First-principles data

crystal & space group & case & theory & remark & result \\
\hline
V3Te4 & C2/m & (001) surface, ending in Te over VTe & r2SCAN meta-GGA & - & magnetic moment within the atomic spheres of the uppermost V atoms 2.09 μ_B \\
Mg2Pt & I4/mcm & dilute In solute & r2SCAN meta-GGA & it replaces Mg; with a chemical potential of -0.34 eV for the replaced atom & ΔH$_{sol}$ (elemental solute reference) -0.12 eV \\
CuIn$_2$AsSe$_2$ & I-4m2 & (001) surface, top layer a half layer of Cu, then Se & r2SCAN+rVV10 & - & surface energy per unit area 0.4 J/m^2 \\
monoclinic ZrO2 & P21/c & Sr on Zr's site next to interstitial F & HSE06 hybrid DFT & Sr_Zr–F_i(0) can rearrange into a lower defect; the host may rearrange around Sr_Zr–F_i(0); Sr_Zr–F_i(-1) can rearrange into a lower defect; the host may rearrange around Sr_Zr–F_i(-1); Sr_Zr–F_i can rearrange into a lower defect & ε(0/-1) − E$_v$ 0.69 eV; E$_c$ − ε(0/-1) 4.52 eV \\
HgBeSe$_2$ & I-42d & mercury interstitial, in the growth limit that most favours this defect & r2SCAN with HSE06 band edges & further charges may be stable & ΔH$_f$ (E$_F$ = E$_{VBM}$ + E$_g$/2) 1.97 eV \\
AuGaI$_2$Br$_2$ & P1 & - & r2SCAN+rVV10 & - & exfoliation energy (E$_{exf}$) 10.6 meV/Å²; exfoliation energy 69 meV per atom; work function difference ΔΦ between the two faces of the monolayer 0.04 eV \\
ottemannite Sn2S3 & Pnma & Cl on S's site, site 4c at 0.28 0.25 0.71 & HSE06 hybrid DFT & further charges may be stable & ε(+1/-1) − E$_v$ 1.00 eV; E$_c$ − ε(+1/-1) 0.33 eV \\
ScNiGa$_2$ & Cmcm & (001) surface, top layer Ga, then ScNi & r2SCAN meta-GGA & - & change in distance of the outermost Ga atoms from the slab midplane on relaxation -0.09 Å \\
half-Heusler ScPtSb & F-43m & - & r2SCAN with HSE06 band edges & - & p-type pinning level above the valence band edge -1.36 eV; n-type doping limit (E$_{CBM}$ − E$_F$) -0.16 eV \\
θ-aluminium oxide & - & argon diffusing interstitially, charge state 0 & r2SCAN meta-GGA & this method missed its lab check & activation energy for migration along [0 1 0] 0.36 eV \\
TbCo4B4 (001) & P42/nmc & 2 Co termination above 2 B & r2SCAN meta-GGA & - & E$_{vac}$ − E$_F$ 4.7 eV \\
ordered Mg$_{0.5}$Cd$_{0.5}$GeP$_2$ & I-4 & (101) surface, top layer a half layer of P, then Cd, from the bulk band edges & HSE06 hybrid DFT & - & ionization potential (IP) 5.2 eV \\
Tl$_2$SiS$_3$ & P-1 & sulfur vacancy, Wyck. 2i, x/a = 0.13, y/b = 0.51, z/c = 0.23 & r2SCAN+rVV10 with HSE06 band edges & further charges may be stable & ε(+2/+1) − E$_v$ 0.79 eV; E$_c$ − ε(+2/+1) 1.85 eV; ε(+1/0) − E$_v$ 0.85 eV; E$_c$ − ε(+1/0) 1.79 eV; ε(0/-2) − E$_v$ 2.45 eV; E$_c$ − ε(0/-2) 0.19 eV \\
Zr5Si3N & P63/mcm & (11-22) surface, ending in Si over 2 Zr & r2SCAN meta-GGA & - & surface energy per unit area 1.9 J/m^2 \\
NdTe$_2$Se & Cmcm & (010) surface, top layer 2 Te, then Nd & r2SCAN+rVV10 & - & E$_{cleav}$ 23.7 meV/Å²; direction-averaged surface stress (tensile positive) 0.0 N/m \\
h-BN & P63/mmc & Al on B's site next to N on B's site & PBE0 & - & ε(+2/+1) − E$_v$ 1.00 eV; ε(+1/0) − E$_v$ 2.63 eV \\
rhombohedral tricalcium silicate & R3m & - & r2SCAN meta-GGA & - & d$_{NN}$(Si–O) 1.60 Å; d$_{NN}$(Ca–O) 2.27 Å \\
Y$_6$SeO$_{12}$ & R-3 & carbon substitutional on oxygen, 18f site at (0.03, 0.23, 0.4) & HSE06 hybrid DFT & - & ε(+4/+2) − E$_v$ 1.79 eV; E$_c$ − ε(+4/+2) 2.13 eV; ε(+2/0) − E$_v$ 2.15 eV; E$_c$ − ε(+2/0) 1.77 eV \\
Pr6N3S4Br & Pnma & (103) surface, ending in Br (out of SBr) over PrS, PrBr, S, S (out of SBr) and S & r2SCAN meta-GGA & - & surface energy per unit area 0.8 J/m^2 \\
Li$_2$PoBr$_6$ & P-31m & - & HSE06 hybrid DFT & - & calculated energy band gap of an isolated layer 3.81 eV \\
BaMnB$_2$O$_5$ & P2$_1$/c & - & r2SCAN+U & - & d$_{NN}$(B–O) 1.34 Å; d$_{NN}$(Mn–O) 2.08 Å; d$_{NN}$(Ba–O) 2.72 Å \\
orthorhombic-II hafnium dioxide & - & oxygen interstitial & r2SCAN with HSE06 band edges & - & number of unpaired spins in charge state +2 0.00; number of unpaired spins in charge state +1 1; number of unpaired spins in charge state 0 0.00; number of unpaired spins in charge state -2 0.00 \\
MgB9N & R-3m & Mg vacancy, in the growth that favours it most & r2SCAN with HSE06 band edges & further charges may be stable & defect formation energy at the valence band maximum (q = -1) 1.70 eV; defect formation energy at the valence band maximum (q = -2) 2.76 eV \\
zinc-blende gallium(III) arsenide & - & migration of the $\mathrm{Be_{Ga}}$–$\mathrm{V_{Ga}}$ pair, charge state -4 & HSE06 hybrid DFT & The guest and the vacancy have formal charges of one sign, so they may repel, and be kept together only by the definition & 3D migration energy barrier E$_m$ 2.11 eV; highest saddle-point energy for solute jumps 2.11 eV \\
In$_3$TeSe$_3$ & R-3 & (0001) surface, top layer 3 Se, then 3 In & r2SCAN+rVV10 & - & E$_{vac}$ − E$_F$ 5.0 eV \\
half-Heusler TaRuSb & - & antimony vacancy & HSE06 hybrid DFT & - & ε(+1/0) − E$_v$ 0.79 eV; E$_c$ − ε(+1/0) 0.51 eV; ε(0/-1) − E$_v$ 0.87 eV; E$_c$ − ε(0/-1) 0.43 eV; ε(-1/-2) − E$_v$ 1.03 eV; E$_c$ − ε(-1/-2) 0.26 eV \\
AgOCN & P21/m & (001) surface, ending in O over C and N & r2SCAN+rVV10 & - & energy of filled surface states above the top of the valence band 0.15 eV; direction-averaged surface stress (tensile positive) 0.0 N/m \\
Na$_4$HgP$_2$ & R-3m & phosphorus-on-mercury antisite defect & r2SCAN+rVV10 with HSE06 band edges & - & ε(+1/0) − E$_v$ 0.45 eV; E$_c$ − ε(+1/0) 1.13 eV; ε(0/-1) − E$_v$ 1.42 eV; E$_c$ − ε(0/-1) 0.16 eV \\
Sc$_6$S$_5$ & C2/m & - & r2SCAN meta-GGA & - & ΔE$_f$ -1.9 eV atom⁻¹ \\
tin(IV) sulfide & R-3m & fluorine substitutional on sulfur, 6c site (0, 0, 0.14) & DD-RSH-CAM & further charges may be stable & ε(+1/0) − E$_v$ 2.21 eV; E$_c$ − ε(+1/0) 0.44 eV; ε(0/-1) − E$_v$ 2.53 eV; E$_c$ − ε(0/-1) 0.12 eV \\
Mn$_2$FeAl$_3$ & P4/mmm & (001) surface, top layer Mn, then Al and Mn and, on the other side, top layer Al, then Fe & r2SCAN meta-GGA & - & avg. surface energy γ$_s$ 2.25 J/m^2; average of the principal surface stresses (mean of both faces, tension positive) 0.0 N/m \\
AgSeS$_2$O$_8$ & C2/m & (10-1) surface, top layer O, then 2 O, from the bulk band edges & r2SCAN+rVV10 & - & CBM depth below vacuum 6.6 eV \\